Calculated properties

[PBE0-D3(BJ)/SMD//B3LYP-D4] aqueous oxidation of the Si-P bond of SiH2(OH)-PH2 (a cluster model of phosphorus-doped silicon) by H2O2 with F⁻, extra explicit H2O: 3, etchant: 1 M and preassociated, oxidation: multistep (remark: this method missed its lab check): Gibbs energy change ΔG for forming the prereaction complex from the separated reactants at 25 °C = 5.0 kJ/mol, relative Gibbs energy of TS1 (Si-O bond forming and H transfer, 25 °C, separated reactants taken as zero) = 55.0 kJ/mol, Gibbs free energy change for forming the intermediate adduct from the separated reactants at 25 °C = 50.8 kJ/mol, Gibbs energy of the second transition state relative to the separated reactants, P-O forms, Si-P breaks, O-O breaks and 2 H transfers, 25 °C = 63.1 kJ/mol, relative Gibbs energy of the post-reaction complex (25 °C, separated reactants as zero) = -393.5 kJ/mol
[ωB97M-V/C-PCM//B3LYP-D4] the aqueous cleavage of the Si-O bond of Si(OSiH3)(OH)2-OSiH3 (a cluster model of SiO2) by H3PO4, 1 further explicit water, etchant at 1 mol/L, associative path (remark: this method missed its lab check): Gibbs energy change ΔG for forming the prereaction complex from the separated reactants at 25 °C = 12.8 kJ/mol, G_rel of the 1st TS (forming Si–O bond, 25 °C, zero at separated reactants) = 41.1 kJ/mol, ΔG for forming the first intermediate, an adduct, from the separate reactants at 25 °C = 35.3 kJ/mol, relative free energy of the second transition structure (H transfer) at 25 °C, with the sum of the isolated reactants set to zero = 82.6 kJ/mol, free energy of intermediate 2 (an adduct) with respect to the isolated reactants at 25 °C = 60.2 kJ/mol, ΔG(TS3, Si–O cleavage) vs. separated reactants at 25 °C = 59.1 kJ/mol
[PBE0-D3(BJ)/SMD//B3LYP-D4] oxidation of the Si–Ge bond in the SiGe cluster model SiH2(OH)-GeH3 by ClO⁻ in water, 3 extra explicit waters, c(etchant) = 1 mol/L, oxidation in one step (remark: this method missed its lab check): Gibbs energy change ΔG for forming the prereaction complex from the separated reactants at 25 °C = 13.7 kJ/mol, Gibbs energy of the transition state relative to the separated reactants (Si-O forms, Ge-O forms, Si-Ge breaks and O-Cl breaks, 25 °C) = 37.9 kJ/mol, relative Gibbs energy of the post-reaction complex (25 °C, separated reactants as zero) = -408.3 kJ/mol
[DLPNO-CCSD(T)/CBS//B3LYP-D4 plus ωB97M-V/SMD solvation] aqueous Si-Si cleavage reaction between HF and the SiH(SiH3)2-SiH3 cluster model of silicon, 1 explicit waters beyond the reactants, c(etchant) = 1 mol/L, associative (remark: this method missed its lab check): Gibbs energy change ΔG for forming the prereaction complex from the separated reactants at 25 °C = 27.1 kJ/mol, relative Gibbs energy of TS1 (Si-F bond forming and H transfer, 25 °C, separated reactants taken as zero) = 171.1 kJ/mol, Gibbs free energy change for forming the intermediate adduct from the separated reactants at 25 °C = 164.5 kJ/mol, relative Gibbs free energy of transition state 2 at 25 °C (Si–Si bond cleavage and H transfer, separated reactants taken as zero) = 178.5 kJ/mol, relative Gibbs energy of the post-reaction complex (25 °C, separated reactants as zero) = -35.2 kJ/mol
[PBE0-D3(BJ)/SMD//B3LYP-D4] aqueous cleavage of the Si-Si bond of SiH(OSiH3)(SiH3)-SiH3 (a cluster model of silicon's native oxide) by acid hydrolysis with H3O⁺, reactants plus 3 explicit H2O, etchant conc. 1 M, direct non-adduct route (remark: this method missed its lab check; probably too high, as the hydronium must stay beside the bond): Gibbs energy change ΔG for forming the prereaction complex from the separated reactants at 25 °C = 36.9 kJ/mol, G(TS) − G(separated reactants) at 25 °C for forming Si-O, breaking Si-Si and transferring 2 H = 161.0 kJ/mol, relative Gibbs energy of the post-reaction complex (25 °C, separated reactants as zero) = -33.8 kJ/mol
[PBE0-D3(BJ)/SMD//B3LYP-D4] the aqueous cleavage of the Sn-N bond of SnF3-NHSn(OH)3 (a cluster model of the oxidised surface of a nitride of Sn) by HF2⁻, 3 further explicit waters, etchant at 1 mol/L, a path on which the metal first binds the new group (remark: this method missed its lab check; includes the metal's uptake of water; the metal may hold too few waters; forms with a further bridge, which can be much lower, were left out): Gibbs energy change ΔG for forming the prereaction complex from the separated reactants at 25 °C = -149.6 kJ/mol, relative Gibbs energy of TS1 (Sn-F bond forming and H transfer, 25 °C, separated reactants taken as zero) = -115.2 kJ/mol, free-energy difference at 25 °C (first intermediate, with the bond intact and a non-water entering group attached to the metal, minus separated reactants) = -189.8 kJ/mol, Gibbs energy of the second transition state relative to the separated reactants (Sn-F forms, Sn-O breaks and H transfer, 25 °C) = -114.0 kJ/mol, G_rel of intermediate 2 after coordination of a new non-water ligand to the metal and before bond cleavage (25 °C, reference: separated reactants) = -208.2 kJ/mol, Gibbs energy of the third transition state relative to the separated reactants (Sn-O forms, Sn-N breaks and H transfer, 25 °C) = -90.3 kJ/mol
[PBE0-D3(BJ)/SMD//B3LYP-D4] Si-H oxidation in SiH3-H by H2O2 with F⁻ in water, extra explicit H2O: 3, etchant: 1 M and preassociated, oxidation: multistep (remark: this method missed its lab check): Gibbs energy change ΔG for forming the prereaction complex from the separated reactants at 25 °C = 18.0 kJ/mol, free energy of TS1 with respect to the isolated reactants at 25 °C (Si–O formation with 2 H transfers) = 67.9 kJ/mol, Gibbs free energy change for forming the intermediate adduct from the separated reactants at 25 °C = 69.0 kJ/mol, Gibbs free energy of TS2 (H–O formation, Si–H and O–O cleavage, H transfer) relative to the separated reactants at 25 °C = 106.2 kJ/mol, relative Gibbs energy of the post-reaction complex (25 °C, separated reactants as zero) = -401.4 kJ/mol
[r2SCAN-D4/SMD//B3LYP-D4] wet-etch step in which HCl in water breaks the Sc-N bond of the ScN cluster model ScF2(H2O)-NHSc(OH)2(H2O), 3 additional explicit water molecules, 1 M preassociated etchant, incoming ligand binds to the metal first (remark: this method missed its lab check; includes the metal's uptake of water; the metal may hold too few waters; forms with a further bridge, which can be much lower, were left out): Gibbs energy change ΔG for forming the prereaction complex from the separated reactants at 25 °C = -119.1 kJ/mol, G_rel of the 1st TS (forming Sc–Cl bond, 25 °C, zero at separated reactants) = -97.4 kJ/mol, G(intermediate) − G(separated reactants) at 25 °C (bond intact, new non-aqua ligand on the metal) = -123.3 kJ/mol, G_rel of transition state 2 (H transfer and Sc–N bond rupture, 25 °C, zero at the isolated reactants) = -76.7 kJ/mol, relative Gibbs energy of the post-reaction complex (25 °C, separated reactants as zero) = -182.2 kJ/mol
[ωB97M-V/C-PCM//B3LYP-D4] B–N bond breaking in the BN model cluster B(NH2)2–NHB(NH2)2 by HF2⁻ in water, associative pathway, 3 additional explicit waters, etchant concentration 1 mol/L (remark: this method missed its lab check): Gibbs energy change ΔG for forming the prereaction complex from the separated reactants at 25 °C = 54.0 kJ/mol, G_rel of the 1st TS (forming B–F bond, 25 °C, zero at separated reactants) = 73.9 kJ/mol, ΔG for forming the first intermediate, an adduct, from the separate reactants at 25 °C = 15.3 kJ/mol, free energy of intermediate 2 (an adduct) with respect to the isolated reactants at 25 °C = 78.1 kJ/mol, ΔG(INT3, adduct) vs. separated reactants at 25 °C = 46.4 kJ/mol, TS4 Gibbs energy ΔG referenced to the separate reactants at 25 °C (B–N bond rupture) = 57.4 kJ/mol
[LC-ωPBE-D3(BJ)/SMD//B3LYP-D4] oxidation of the Si-Si bond in the SiGe cluster model SiF3-Si(SiH3)(GeH3)2 by aqueous H2O2, 3 extra explicit H2O, [etchant] = 1 M, multistep oxidation pathway (remark: this method missed its lab check): Gibbs energy change ΔG for forming the prereaction complex from the separated reactants at 25 °C = 33.0 kJ/mol, relative Gibbs energy of TS1 (Si-O bond forming and H transfer, 25 °C, separated reactants taken as zero) = 34.9 kJ/mol, Gibbs free energy change for forming the intermediate adduct from the separated reactants at 25 °C = 32.7 kJ/mol, Gibbs energy of the second transition state relative to the separated reactants (2 Si-O bonds form, Si-Si breaks, O-O breaks and H transfer, 25 °C) = 85.3 kJ/mol, relative Gibbs energy of the post-reaction complex (25 °C, separated reactants as zero) = -484.7 kJ/mol
[PBE0-D3(BJ)/SMD//B3LYP-D4] the aqueous cleavage of the Si-Si bond of Si(SiH3)(OH)2-SiH3 (a cluster model of silicon) by OH⁻, 6 further explicit waters, etchant at 1 mol/L, associative path (remark: this method missed its lab check): Gibbs energy change ΔG for forming the prereaction complex from the separated reactants at 25 °C = -28.8 kJ/mol, free energy of TS1 with respect to the isolated reactants at 25 °C (Si–O formation with 2 H transfers) = 30.9 kJ/mol, ΔG for forming the first intermediate, an adduct, from the separate reactants at 25 °C = 8.9 kJ/mol, ΔG_TS2 (Si-Si breaking, T = 25 °C, relative to the free reactants) = 13.2 kJ/mol, second-intermediate free energy referenced to the free reactants (bond broken, entering group bonded to the centre, 25 °C) = -16.5 kJ/mol, Gibbs energy ΔG of transition state 3 (hydrogen transfer step) with respect to infinitely separated reactants at 25 °C = -15.7 kJ/mol
[PBE0-D3(BJ)/SMD//B3LYP-D4] NH3-assisted hydrolysis of the Si–O bond in the SiO2 cluster model Si(OSiH3)3-OH in aqueous solution, associative pathway, 3 additional explicit waters, etchant concentration 1 mol/L (remark: this method missed its lab check): Gibbs energy change ΔG for forming the prereaction complex from the separated reactants at 25 °C = 0.2 kJ/mol, G_rel of the 1st TS (forming Si–O bond, 25 °C, zero at separated reactants) = 64.8 kJ/mol, ΔG for forming the first intermediate, an adduct, from the separate reactants at 25 °C = 47.2 kJ/mol, free energy of intermediate 2 (an adduct) with respect to the isolated reactants at 25 °C = 35.4 kJ/mol, Gibbs energy ΔG of transition state 3 (hydrogen transfer step) with respect to infinitely separated reactants at 25 °C = 54.6 kJ/mol, TS4 Gibbs energy ΔG referenced to the separate reactants at 25 °C (Si–O bond rupture) = 62.1 kJ/mol
[ωB97M-V/C-PCM//B3LYP-D4] aqueous oxidation of the Si-Si bond of SiH(OH)2-SiH3 (a silicon cluster model) by H2O2 with F⁻, extra explicit H2O: 3, etchant: 1 M and preassociated, oxidation: multistep (remark: this method missed its lab check): Gibbs energy change ΔG for forming the prereaction complex from the separated reactants at 25 °C = 1.7 kJ/mol, relative Gibbs energy of TS1 (Si-O bond forming and H transfer, 25 °C, separated reactants taken as zero) = 48.8 kJ/mol, Gibbs free energy change for forming the intermediate adduct from the separated reactants at 25 °C = 40.9 kJ/mol, free energy of the second transition state (formation of the Si-O bond, cleavage of the Si-Si and O-O bonds and 2 hydrogen transfers) with respect to the isolated reactants at 25 °C = 57.8 kJ/mol, relative Gibbs energy of the post-reaction complex (25 °C, separated reactants as zero) = -546.9 kJ/mol
[PBE0-D3(BJ)/SMD//B3LYP-D4] Sn–O bond cleavage in Sn(OH)3-OSn(OH)3 (a cluster model of SnO2) by HF2⁻ in aqueous solution, 2 additional explicit waters, etchant concentration 1 mol/L, via initial coordination of the entering group to the metal (remark: this method missed its lab check; includes the metal's uptake of water; the metal may hold too few waters; forms with a further bridge, which can be much lower, were left out): Gibbs energy change ΔG for forming the prereaction complex from the separated reactants at 25 °C = -37.8 kJ/mol, relative Gibbs energy of TS1 (Sn-F bond forming and H transfer, 25 °C, separated reactants taken as zero) = -22.4 kJ/mol, free-energy difference at 25 °C (first intermediate, with the bond intact and a non-water entering group attached to the metal, minus separated reactants) = -81.6 kJ/mol, ΔG(separated reactants → transition state 2) for forming the Sn–F bond at 25 °C = -64.9 kJ/mol, G_rel of intermediate 2 after coordination of a new non-water ligand to the metal and before bond cleavage (25 °C, reference: separated reactants) = -123.5 kJ/mol, ΔG(TS3, Sn–O cleavage) vs. separated reactants at 25 °C = -72.0 kJ/mol
[LC-ωPBE-D3(BJ)/SMD//B3LYP-D4] oxidation of the Si–Ge bond in the SiGe cluster model SiH2(GeH3)-GeH3 by HO2⁻ in water, 6 extra explicit H2O, [etchant] = 1 M, multistep oxidation pathway (remark: this method missed its lab check): Gibbs energy change ΔG for forming the prereaction complex from the separated reactants at 25 °C = 21.5 kJ/mol, G_rel of the 1st TS (forming Si–O bond, 25 °C, zero at separated reactants) = 49.3 kJ/mol, Gibbs free energy change for forming the intermediate adduct from the separated reactants at 25 °C = 37.9 kJ/mol, Gibbs free energy of TS2 (Ge–O bond formation, Si–Ge and O–O bond cleavage, H transfer) relative to the separated reactants at 25 °C = 87.3 kJ/mol, relative Gibbs energy of the post-reaction complex (25 °C, separated reactants as zero) = -403.1 kJ/mol
[PBE0-D3(BJ)/SMD//B3LYP-D4] aqueous oxidation of the Si-Si bond of SiH(OH)2-SiH3 (a silicon cluster model) by peracetic acid with HF, extra explicit H2O: 3, etchant: 1 M and preassociated, oxidation: multistep (remark: this method missed its lab check): Gibbs energy change ΔG for forming the prereaction complex from the separated reactants at 25 °C = 7.4 kJ/mol, ΔG for forming the first intermediate, an adduct, from the separate reactants at 25 °C = 56.1 kJ/mol, free energy of intermediate 2 (an adduct) with respect to the isolated reactants at 25 °C = 32.5 kJ/mol, Gibbs energy of the third transition state relative to the separated reactants (2 Si-O bonds form, Si-Si breaks and O-O breaks, 25 °C) = 53.4 kJ/mol, relative Gibbs energy of the post-reaction complex (25 °C, separated reactants as zero) = -517.7 kJ/mol